Computed values

compound  symmetry  functional  total magnetic moment per atom [μ_B/atom]
FeInGaF6  C2  r²SCAN+U  0.44